Calculated properties

Q: What does HSE06 (partly with r²SCAN force constants) + T-matrix and Boltzmann transport give for W on C's site in 4H-SiC [P63mc] (4H polytype, hexagonal (h) C site, charge +3, 1 unpaired electron, W relaxed off the site, like an interstitial beside a vacancy, no free-carrier scattering, averaged over directions) (remark: the same calculation in r2SCAN missed its lab check on dopants that give free carriers; the defect's scattering is probably a little low; leaves out scattering by the defect's spin or reorientation; from a small supercell, whose images affect the defect strongly)?
A: The lattice thermal conductivity (LTC) with 1 × 10^17 defects/cm^3 at T = 300 K is 462 W m-1 K-1, the phonon heat conductivity for 1 × 10¹⁸ defects per cubic centimetre at 300 K is 403 W m-1 K-1, the κ_ph (T = 300 K, n_def = 1 × 10¹⁹ cm⁻³) is 242 W m-1 K-1 and the lattice contribution to the thermal conductivity at 300 K with 1 × 10²⁰ defects per cm³ is 88.0 W m-1 K-1.